Simulation summary

Mg1 O2 Zn1 (Pmc2₁), Ir on the Mg site, chemically ordered alloy, elemental reservoirs (Δμi = 0 for all species) by HSE06 (remark: a hybrid suits this metal reservoir poorly; not checked against measurements) → formation energy with Fermi level at valence band top (charge -1) 11.67 eV
paraguanajuatite (Bi₂Se₃), Nb on the Bi site, best-case growth conditions for incorporation, μ_Nb = -1.57 eV and μ_Bi = 0 eV with the elemental standard states as zero by r2SCAN+rVV10 with HSE06 band edges (remark: not checked against measurements) → formation energy with Fermi level at valence band top (charge +2) -0.22 eV, formation energy with Fermi level at valence band top (charge +1) 0.45 eV, formation energy with Fermi level in mid gap 0.59 eV
rhombohedral LaAlO3 (R-3c), Rh on La's site, in the growth that favours it most, with chemical potentials relative to the elements of -0.69 eV for Rh and -8.14 eV for La by r2SCAN with HSE06 band edges (remark: not checked against measurements) → formation energy with Fermi level at valence band top (charge +2) 0.59 eV, formation energy with Fermi level at valence band top (charge +1) 1.56 eV, formation energy with Fermi level at valence band top (charge 0) 2.48 eV, formation energy with Fermi level at valence band top (charge -1) 5.13 eV, formation energy with Fermi level at valence band top (charge -2) 8.33 eV, formation energy with Fermi level at valence band top (charge -3) 13.45 eV
alpha-quartz GeO₂ (P3₁21), Si at an interstitial site, optimal growth conditions for doping, Si at -3.78 eV on a chemical-potential scale where the pure element is 0 by r2SCAN with HSE06 band edges (remark: a lower state may be missing; an unsure finite-size correction; the guest may have taken a host atom's site; not checked against measurements) → formation energy with Fermi level at valence band top (charge +2) -3.95 eV, formation energy with Fermi level in mid gap 1.53 eV
Al3 In1 P4 (P-43m), Zn on the Al site, atomically ordered alloy, growth limit most favourable to defect formation, zinc and aluminum chemical potentials of -0.2 and -1.1 eV, respectively, measured from the elements by r2SCAN with HSE06 band edges (remark: not checked against measurements) → formation energy with Fermi level at valence band top (charge +1) 0.97 eV, formation energy with Fermi level at valence band top (charge 0) 1.15 eV, formation energy with Fermi level at valence band top (charge -1) 1.36 eV, formation energy with Fermi level in mid gap 0.16 eV
Mg1 Se2 Zn1 (P-4m2), C on the Mg site, atomically ordered alloy, growth limit most favourable to defect formation, carbon and magnesium chemical potentials of 0 and -2.88 eV, respectively, measured from the elements by r2SCAN+rVV10 with HSE06 band edges (remark: not checked against measurements) → formation energy with Fermi level at valence band top (charge +2) 2.49 eV, formation energy with Fermi level at valence band top (charge +1) 3.53 eV, formation energy with Fermi level at valence band top (charge 0) 4.92 eV, formation energy with Fermi level at valence band top (charge -1) 6.74 eV, formation energy with Fermi level at valence band top (charge -2) 9.28 eV, formation energy with Fermi level in mid gap 4.92 eV
Al1 In1 P2 (P-4m2), Ta on the In site, best-case growth conditions for incorporation, μ_Ta = -1.85 eV and μ_In = -0.55 eV with the elemental standard states as zero by r2SCAN with HSE06 band edges (remark: the defect may not keep this charge in a larger cell; not checked against measurements) → formation energy with Fermi level at valence band top (charge -2) 8.02 eV
2H-MoTe₂ (P6₃/mmc), Pd on the Mo site, best-case growth conditions for incorporation, μ_Pd = -0.45 eV and μ_Mo = -0.32 eV with the elemental standard states as zero by r2SCAN+rVV10 with HSE06 band edges (remark: not converged with the cell's size; not checked against measurements) → formation energy with Fermi level at valence band top (charge +2) 1.29 eV